Simulation summary

crystal & space group & system & method & result \\
\hline
Ag$_{5}$BaGa$_{2}$ & Immm & - & HSE06 & electronic DOS in a window of about ±0.2 eV centered on the Fermi energy 0.374 states/eV per atom \\
CoFe$_{4}$ & Fmmm & (001) slab, 9.9 Å thick film & r2SCAN+rVV10 & electronic DOS in a window of about ±0.2 eV centered on the Fermi energy 0.679 states/eV per atom; spin polarisation in the vicinity of the Fermi level -60.80 %; largest on-site spin moment 2.937 Bohr magnetons \\
As$_{2}$CaRu$_{2}$ & I4/mmm & - & MGGAC & electronic DOS in a window of about ±0.2 eV centered on the Fermi energy 0.274 states/eV per atom \\
RuTa$_{5}$W$_{4}$ & P4/mmm & - & HSE06 & electronic DOS in a window of about ±0.2 eV centered on the Fermi energy 0.434 states/eV per atom \\
Pd$_{2}$Sn$_{3}$Y$_{3}$ & P-62m & - & vdW-DF2 & electronic DOS in a window of about ±0.2 eV centered on the Fermi energy 0.545 states/eV per atom \\
Y2IrNi & Amm2 & (110) surface, 8.4 Å film & HSE06 & electronic DOS in a window of about ±0.2 eV centered on the Fermi energy 0.397 states/eV per atom \\
BaIrO$_{3}$ & P6$_{3}$mc & (10-10) slab, 4.9 Å thick film & r2SCAN & electronic DOS in a window of about ±0.2 eV centered on the Fermi energy 0.344 states/eV per atom \\
OZr$_{3}$ & R-3c & (10-10) slab, 6.5 Å thick film & HSE06 & electronic DOS in a window of about ±0.2 eV centered on the Fermi energy 0.435 states/eV per atom \\